Simulation summary

r2SCAN on HSE06 geometries run on 4H-SiC (P63mc), C on Si's site next to a vacancy of Si, 4H polytype, charge -3, spin 1/2, on the hexagonal site of Si and the quasi-cubic site of Si, about Cs symmetry, nucleus: C with 1 C at 1.67 Å and 3 Si at 1.92 to 1.94 Å, 2.6 Å from the atom with the most spin, mean of 2 alike finished: Voronoi spin population of the atom = 0.015 electrons
one-shot HSE06 on r2SCAN+rVV10 orbitals and geometries run on vacuum-separated HfO₂ (001) slab containing 6 cation planes and constructed from the non-centrosymmetric orthorhombic structure (space group Pca2_1), bulk polarization along c, 1×2 supercell (52 Å²) containing 2 Dy in place of Hf in the central layers and 1 O vacancy, with 2 OH⁻ bound to the positive termination and as many H⁺ to the negative (remark: not checked against measurements; the doped film is only metastable; sensitive to the arrangement of H; the k-mesh can miss a band edge; 4f levels left out) finished: surface ionization energy at the positive end of the polarization = 7.41 eV, ionisation energy I of the surface with negative bound charge = 7.81 eV, electron affinity of the positive polar surface = 1.99 eV, χ (P⁻ surface) = 2.38 eV, calculated bandgap energy (counting any surface states) = 5.43 eV
rev-vdW-DF2//r2SCAN+rVV10 run on clean (100) surface of TiN, reaction Ru(EtCp)2 → C14H17Ru* + H* (by C-H scission, on the surface's metal atoms; Ru(EtCp)2 = bis(ethylcyclopentadienyl)ruthenium) at a full inhibitor layer of N,N-dimethylaniline (bound by PhNMe2 → C8H10N* + ½ H2; 2.2 per nm²), lateral cell area: 1.78 nm² (remark: not checked against measurements; a higher saddle may lie on the way) finished: ETS relative to the separated reactants = 2.60 eV, inhibitor-induced shift in transition-state energy (inhibited minus uninhibited surface, each at its best site) = 2.12 eV
RPBE on r2SCAN+rVV10 geometries run on one Ni atom on suspended single-layer h-BN with a 21.8° tilt GB made of 5-7 rings, B-B bonded (remark: not checked against measurements) finished: out-of-plane diffusion barrier across the sheet from the top side, from the landing site = 1.72 eV, out-of-plane diffusion barrier across the sheet from the bottom side, from the landing site = 1.09 eV
PBEsol run on wurtzite AlN doped with 33.3% Sc on the cation sites, (0001) film, biaxial strain ε = +3%, one quasi-random cation arrangement in an Al₃₂Sc₁₆N₄₈ cell (remark: not checked against measurements) finished: cell parameter a = 3.366 Å, c-axis lattice parameter = 4.715 Å
PBEsol on r2SCAN+rVV10 geometries run on slab of Pca2_1 Hf₀.₅Zr₀.₅O₂(111) in contact on both sides with the (111) surface of short-circuited rhodium electrodes, film thickness 8 cation planes, chemically ordered alloy, face-centered cubic rhodium strained in-plane to match the film, atomically sharp interfaces, single-domain state, P measured from cubic fluorite (remark: the same calculation in HSE06 missed its lab check) finished: n-type SBH (polarization away from the interface) = 1.79 eV, electron barrier height for polarization directed toward the interface = 1.89 eV, EF − EV at the interface that the polarisation points away from = 2.23 eV, EF − EV at the interface that the polarisation points towards = 2.13 eV
LAK on r2SCAN geometries run on amorphous oxide of In and Zn in the atomic ratio 1:3, Zn atom (neighbours O at 1.90, 1.91 and 1.99 Å; H at 1.70 Å; nearest metal Zn at 2.78 Å; 1.7 Å from the defect) at an O vacancy holding two H (charge +1; as two H on metals; the missing O was bonded to 2 In and 2 Zn; nearest metals Zn at 1.8 Å, Zn at 2.4 Å, In at 2.5 Å, In at 2.6 Å and Zn at 2.7 Å) (remark: a learned potential made the glass; the structure isn't a minimum in HSE06; the isotropic part lacks core polarization; this form is never the stable one in HSE06) finished: isotropic HFCC of ⁶⁷Zn = -57.7 MHz, smallest-magnitude principal value of the ⁶⁷Zn hyperfine tensor = -47.4 MHz, ⁶⁷Zn HFC tensor principal value of intermediate magnitude = -50.7 MHz, ⁶⁷Zn hyperfine coupling Azz (largest-magnitude principal value) = -75.0 MHz
PBE0-D3(BJ) run on gas-phase reaction ZrCl(OMe)3 → ZrCl(OMe)2 + OMe (remark: not checked against measurements) finished: BDE at 298 K = 454.1 kJ/mol, reaction entropy at 298 K and 1 bar = 188 J/(mol K)
RPBE//rev-vdW-DF2 run on elementary step CH₂NH₂* → CH₂NH* + H* on Si-terminated MoSi₂(101̄1) (hexagonal phase) (remark: the surface itself rearranges) finished: transition-state energy relative to the adsorbed reactant = 0.99 eV
r2SCAN + one-dimensional multiphonon theory with HSE06 coupling run on beta-Si₃N₄ (P6₃/m), S_N defect, N sublattice position coordinated by 3 Si atoms, mean separation 1.74 Å, total spin magnetization 1 μB (charge state -2), 0 μB (charge state -3), metastable state of the -2 defect (remark: it has rearranged away from the named sites; one charge is never the lowest (negative U); a lower electronic state was found; the repulsion is overstated; depends on where the coupling is taken; such values missed their lab check badly, and real capture can be far faster) finished: direct NMP electron capture cross section, 300 K, charge state -2 = 1.5e-18 cm²
r2SCAN on HSE06 geometries run on zinc-blende SiGe (F4̄3m), Vac_Ge defect, an ordered alloy, charge -2, spin 1, about D2d symmetry, nucleus: Ge with 4 Si at 2.41 to 2.51 Å, 2.51 Å from the atom with the most spin, mean of 4 alike (remark: a lower, rearranged state exists; the state is in doubt; the isotropic part lacks core polarization) finished: isotropic hyperfine coupling A_iso of the ⁷³Ge nucleus = -17.4 MHz, uniaxial part (A∥ − A_iso)/2 of the Ge-73 hyperfine tensor = -1.45 MHz
scalar-relativistic ωB97M-V run on Br–Tl pair (neutral atoms, isolated), lowest state identified, atoms colliding head-on, vs. initial relative kinetic energy (remark: not checked against measurements) finished: internuclear separation at closest approach for E = 300 eV = 0.957 Å, internuclear separation at closest approach for E = 1000 eV = 0.710 Å, internuclear separation at closest approach for E = 3000 eV = 0.518 Å
transition-state theory on rev-vdW-DF2//r2SCAN+rVV10 run on bare Ru(0001) slab, triethylaluminium adsorbed on a full inhibitor layer of (dimethylamino)trimethylsilane (bound by SiMe3(NMe2) → SiC5H14N* + ½ H2; 1.9 per nm²), lateral cell area 1.57 nm², under 10 Pa of gas (remark: not checked against measurements; the inhibitors move aside, over an unknown barrier; with estimated vibrations) finished: common logarithm of the fraction of sites occupied by the intact molecule at equilibrium at 250 °C, disregarding reactions = -8.2
ωB97X-D3(BJ) run on gas-phase reaction Si(CH3)2(N(CH3)2)2 + SiH(OSiH3)3 → Si(CH3)2(N(CH3)2)(Si(OSiH3)3) + HN(CH3)2, second reactant: a molecular model of a hydride; surface modeled: silica finished: Si-Si distance (new bond in the first product) = 2.32 Å, Si-Si Mayer bond order (new bond in the first product) = 0.89, q(Si) at the reaction center of product 1 (Hirshfeld) = 0.32 e, new H–N bond length in the second product = 1.01 Å, Mayer bond order (MBO) of the newly formed H–N bond in the second product = 0.98
optB86b-vdW on r2SCAN geometries run on hexagonal titanium aluminum nitride Ti₂AlN (P6₃/mmc), vacancy-mediated Co diffusion, replacing aluminum, with an aluminum-site vacancy as its partner (remark: not checked against measurements; activation energies built on it missed their lab check) finished: activation energy for migration within the (001) plane = 0.78 eV, peak energy of the highest impurity–vacancy exchange step, measured from the most strongly bound impurity–vacancy pair = 0.60 eV
rev-vdW-DF2//r2SCAN+rVV10 run on atomic H adsorbed on Si(110), with one H on each top Si atom, coverage 0.80 per nm², reacted: H2 (with H from the surface, unbound) (remark: not checked against measurements; other products may be lower) finished: reaction energy for chemisorption from the gas, with reaction at the surface (negative = exothermic) = -1.34 eV
r2SCAN run on amorphous oxide of In and Ga in the atomic ratio 2:1, In atom (neighbours O at 2.10, 2.12, 2.13 and 2.23 Å; H at 1.79 Å; nearest metal In at 3.27 Å; 1.79 Å from the defect) at an O vacancy holding one H (charge -1; as H on metal; the missing O was bonded to 2 In and 1 Ga; nearest metals In at 1.8 Å, In at 2.2 Å, Ga at 2.9 Å, Ga at 3.2 Å and Ga at 3.2 Å) (remark: not checked against measurements; a learned potential made the glass; it may ionize in a larger cell; metals trap two of the electrons, and in HSE06 such forms are almost never as stable as charge +1; without the cell's charged background, about 0.2 eV higher per unit of positive charge; with the core hole its sign may differ) finished: ΔEB(In 1s, initial state) with respect to the pristine-film In average = 0.33 eV, initial-state In 1s core-level shift (CLS) from the same atom's binding energy in the pristine structure = 0.46 eV
r2SCAN+rVV10//rev-vdW-DF2 run on reaction Al(N(CH3)2)2(MeCp)* → Al(N(CH3)2)2* + (MeCp)* on Al/Sc-terminated Al3Sc(111) (remark: this method puts whole depositions too far uphill) finished: reaction energy with each species adsorbed separately = -0.80 eV
r2SCAN+rVV10 run on 2H-MoTe₂ (P6₃/mmc), W_Mo defect finished: Bader charge of the W atom in charge state 0 = 0.72 e
DD-PBE0 on HSE06 geometries run on alpha-quartz SiO₂, Pb_Si defect, charge +1, spin 1/2, about C1 symmetry, nucleus: Si with 4 O at 1.58 to 1.70 Å, 1.7 Å from the atom with the most spin (remark: HSE06, which gave the structure, may spread the hole too far) finished: Voronoi spin population of the atom = -0.013 electrons
r2SCAN+rVV10 run on free-standing α-PbO₂-type (Pbcn) TiO₂(100) slab with 4 cation layers, indexed with a = 4.5 Å, b = 5.5 Å, c = 4.9 Å, no adsorbates (remark: not checked against measurements; the k-mesh can miss a band edge) finished: ionization energy averaged over both surfaces = 8.12 eV, electron affinity averaged over both surfaces = 5.27 eV, calculated bandgap energy (counting any surface states) = 2.85 eV
PBE0-D3(BJ)//ωB97X-D3(BJ) run on cleavage of the SF–O bond in gas-phase SOF (remark: not checked against measurements) finished: dissociation energy at 0 K = 5.39 eV
HSE06 on r2SCAN geometries run on amorphous oxide of In and Zn in the atomic ratio 1:5, Zn atom (with a share of the trapped electrons; neighbours O at 1.92 and 2.03 Å; H at 2.01 Å; nearest metal Zn at 2.44 Å; 2.01 Å from the defect) at an O vacancy holding one H (charge -1; as H on metal; the missing O was bonded to 4 Zn; nearest metals Zn at 1.8 Å, Zn at 1.9 Å, Zn at 2.1 Å, Zn at 2.7 Å and Zn at 3.1 Å) (remark: such values missed their lab check; a learned potential made the glass; it may ionize in a larger cell; metals trap two of the electrons, and in HSE06 such forms are almost never as stable as charge +1) finished: nuclear quadrupole coupling constant C_Q of ⁶⁷Zn = 27.6 MHz, quadrupolar asymmetry = 0.74
RPBE run on pseudomorphic Pb on Mo(100) (remark: the same calculation in r2SCAN+rVV10 missed its lab check on wetting; a layer relaxed to another structure in this method) finished: incremental formation energy per atom of layer 3 vs. unstrained bulk metal = 0.23 eV